Calculated properties

[DFT-r2SCAN] (001) Nb3B4 surface (No. 71), top layer Nb, then B: surface energy γ = 3.2 J/m²
[r2SCAN with HSE06 band edges] LiMg2RuH7 (No. 194), substitutional Sc on the Mg site (ScMg): no. of unpaired e⁻ (charge +1) = 0.00, no. of unpaired e⁻ (charge 0) = 1
[r2SCAN+rVV10 with HSE06 band edges] K2AgAs3Se6 (No. 14), substitutional F on the Se site (FSe), Wyckoff 4e, fractional coordinates (0.09, 0.22, 0.06), defect formation energy minimized over allowed chemical potentials: formation energy (charge +1, Fermi level at VBM) = 0.41 eV, formation energy (charge 0, Fermi level at VBM) = 1.80 eV, formation energy (charge -1, Fermi level at VBM) = 2.71 eV
[r2SCAN+rVV10 with HSE06 band edges] C2H4K2N2O5 (P21/c), H vacancy, site 4e at 0.41 0.15 1.01: zero-phonon line (ZPL) for hole capture at q = -1 = 2.35 eV, Franck–Condon relaxation energy on hole trapping by the -1 charge state = 0.93 eV, average phonon energy for hole capture in charge state -1 = 136 meV, classical nonradiative hole-trapping barrier (defect charge -1 before capture) = 0.55 eV, vertical emission energy for radiative hole capture by the -1 state = 1.42 eV, spectral width of the emission at T = 300 K (h⁺ capture, initial q = -1) = 0.84 eV
[r2SCAN+U] CsU2O6 (No. 74): convex hull distance ΔE_hull = 0.0 meV per atom, theoretical density = 6.64 g/cm3 [experiment: CsU2O6 (α, rhombohedral): density = 7.107 g/cm³ (single crystal, calculated from X-ray cell, X-ray diffraction)]
[DFT-r2SCAN] Gd2.667Y0.333GaO6 (Cmc21), random alloy: mean nearest-neighbour Gd–O distance = 2.39 angstrom, mean nearest-neighbour Y–O distance = 2.36 angstrom
[DFT-HSE06] (01-12) Cs2NaAl3F12 surface (No. 166), top layer Cs, then 2 F, from the bulk band edges: E_vac − E_CBM = -0.3 eV
[DFT-r2SCAN] Ba(ClO4)2·3H2O (P63/m), (0001) surface, ending in O3H6 over O, from the bulk band edges: ionization potential = 7.7 eV
[r2SCAN with HSE06 band edges] LuY3O6 (No. 5), substitutional Mg on the Lu site (MgLu), 4c site (0.25, 0.28, 0.22), most favorable growth conditions for this defect: formation energy with the Fermi level at midgap = 0.62 eV
[DFT-r2SCAN] Ruddlesden-Popper SrLa2Al2O7 (I4/mmm), (001) surface, ending in O over La: change in distance of the outermost O atoms from the slab midplane on relaxation = -0.12 angstrom
[DFT-HSE06] wurtzite zinc(II) oxide, Ag–Al defect pair (AgZn–AlZn): net spin moment at charge +1 = 1 Bohr magnetons, net spin moment at charge 0 = 0 Bohr magnetons
[r2SCAN+rVV10 with HSE06 band edges] AsTeSe (No. 12), As monovacancy (VAs) (remark: further charges may be stable): (0/-) thermodynamic transition level above the valence band edge = 0.00 eV, (0/-) thermodynamic transition level below the conduction band edge = 0.65 eV, (-/3-) thermodynamic transition level above the valence band edge = 0.02 eV, (-/3-) thermodynamic transition level below the conduction band edge = 0.63 eV
[r2SCAN with HSE06 band edges] barium hexafluorotitanate (BaTiF6) (No. 166), substitutional Y on the Ba site (YBa) (remark: further charges may be stable): (+/0) thermodynamic transition level above the valence band edge = 4.50 eV, (+/0) thermodynamic transition level below the conduction band edge = 2.21 eV
[DFT-HSE06] α-quartz silicon dioxide (No. 154), substitutional Sn on the Si site (SnSi): (0/-) thermodynamic transition level above the valence band edge = 6.23 eV, (0/-) thermodynamic transition level below the conduction band edge = 1.56 eV
[DFT-HSE06] wurtzite aluminum nitride, S–Y defect pair (SN–YAl): (+/0) thermodynamic transition level above the valence band edge = 5.06 eV, (+/0) thermodynamic transition level below the conduction band edge = 0.54 eV
[DFT-HSE06] diamond cubic silicon (No. 227), P–Ni defect pair (P(Si)–Ni(i)): net spin moment at charge +1 = 0 Bohr magnetons, net spin moment at charge 0 = 1 Bohr magnetons